Calculated properties

## SrIrAl4 (space group Pmma), 193Ir Mössbauer spectrum
r2SCAN results
isomer shift against Ir metal (Ir): 0.80 mm/s

## monoclinic K2U3N6 (space group C2/m)
r2SCAN results
mean Bader basin volume (K): 21.8 Å³
mean Bader basin volume (U): 17.3 Å³
mean Bader basin volume (N): 17.7 Å³

## hexagonal CaAuGa (space group P-6m2)
r2SCAN results
interband ε2 (0.5 eV): 24
interband ε2 (0.75 eV): 7.2
interband ε2 (1 eV): 12
interband ε2 (1.25 eV): 23
interband ε2 (1.5 eV): 20
interband ε2 (2 eV): 14

## monoclinic CrUS4 (space group P2/m)
r²SCAN+rVV10 results
sizes of spin moments (with spin-orbit coupling, Cr): 2.71 μB
sizes of spin moments (with spin-orbit coupling, U): 1.19 μB
net spin moment (with spin-orbit coupling): 3.93 μB per formula unit

## tetragonal Sc2Pd9Cu (space group P4/mmm)
r2SCAN results
interband ε2 (3 eV): 14
interband ε2 (5 eV): 6.7

## orthorhombic Na5PS4F2 (space group Amm2)
r2SCAN results
distance to the next valence band: 0.29 eV

## rhombohedral Sc4Pd2PtAg (space group R-3m)
r2SCAN results
mean Bader basin volume (Sc): 10.9 Å³
mean Bader basin volume (Pd): 25.1 Å³
mean Bader basin volume (Pt): 28.0 Å³
mean Bader basin volume (Ag): 24.5 Å³

## orthorhombic TlGeS2 (space group Pnma)
r²SCAN+rVV10 shifted to the HSE06 gap results
refractive index at 589 nm (along a): 3.02
refractive index at 589 nm (along b): 2.87
refractive index at 589 nm (along c): 3.12

## tetragonal La2Pd3PtAl4 (space group P-4m2)
r2SCAN results
states at the Fermi level per eV per atom of its element (La 5d): 1.08
states at the Fermi level per eV per atom of its element (La 4f): 0.10
states at the Fermi level per eV per atom of its element (Pd 4d): 0.23
states at the Fermi level per eV per atom of its element (Pt 5d): 0.35
states at the Fermi level per eV per atom of its element (Al 3p): 0.76

## tetragonal Cu2MnGaSe4 (space group I-4)
r2SCAN results
field gradient Vzz (Mn): -0.64 ×10²¹ V/m²
field gradient's asymmetry (Mn): 0.00
quadrupole coupling size (Mn): 5.08 MHz
highest NQR line (Mn): 1.52 MHz
field gradient Vzz (Ga): 0.07 ×10²¹ V/m²
field gradient's asymmetry (Ga): 0.00

## triclinic C13H4O2S5 (space group P-1)
r²SCAN+rVV10 results
distance to the next valence band: 0.28 eV

## tetragonal SrPd2PtAs (space group P4/nmm)
r2SCAN results
colour CIELAB (L*): 76
colour CIELAB (a*): -1
colour CIELAB (b*): 7
colour CIELAB (C*): 7

## trigonal PbZnCoF6 (space group P-31c)
r²SCAN+U results
mean Bader basin volume (Pb): 22.3 Å³
mean Bader basin volume (Zn): 8.6 Å³
mean Bader basin volume (Co): 9.2 Å³
mean Bader basin volume (F): 15.0 Å³

## monoclinic Li5MgAu6 (space group P2/m)
r2SCAN results
states at the Fermi level: 0.24 per eV per atom

## HfP2Se6 (space group Fdd2)
r²SCAN+rVV10 results
gap slope with pressure: -245 meV/GPa
calculated gap slope with log volume: 3.09 eV
calculated least direct gap slope with log volume: 0.02 eV
hydrostatic bulk modulus: 12.6 GPa

## K3BiF6 (space group P21/c)
r2SCAN results
calculated band gap: 5.47 eV

## Cs3Cu2CdBr9 (space group P-3m1)
r²SCAN+U+rVV10 results
wavelength (dip in reflectance): 590 nm
reflectance (dip in reflectance): 1 %

## tetragonal SrRuRhAs2 (space group I-4m2)
r2SCAN results
absorption of a small sphere in water (400 to 700 nm): 18 μm²/μm³
absorption of a small sphere in water (700 to 1350 nm): 6.0 μm²/μm³

## monoclinic Ni3IrTe8 (space group C2/m)
r²SCAN+rVV10 results
electrons per atom (filled shells, Ni 3d): 8.8
band centre from the Fermi level (filled shells, Ni 3d): -2.54 eV
electrons per atom (filled shells, Ir 5d): 8.1
band centre from the Fermi level (filled shells, Ir 5d): -3.08 eV
electrons per atom (filled shells, Te 5s): 1.9
band centre from the Fermi level (filled shells, Te 5s): -11.78 eV

## Pd3Pt3Cu2 (space group Pmmm)
r2SCAN results
mean Bader basin volume (Pd): 14.4 Å³
mean Bader basin volume (Pt): 16.7 Å³
mean Bader basin volume (Cu): 10.4 Å³

## tetragonal NdNi2As2 (space group I4/mmm)
r2SCAN results
quadrupole coupling size (As): 116 MHz
highest NQR line (As): 58.0 MHz

## Ti3RuCu2 (space group P4/mmm)
r2SCAN results
net moment: 0.21 μB/atom

## falottaite (MnC2O4·3H2O)
r²SCAN+U+rVV10 results
mean Bader basin volume (Mn): 10.5 Å³
mean Bader basin volume (H): 1.8 Å³
mean Bader basin volume (C): 4.5 Å³
mean Bader basin volume (O): 17.2 Å³

## orthorhombic ZrNbB2 (space group Amm2)
r2SCAN results
mean interband ε2 from 800 to 2500 nm: 17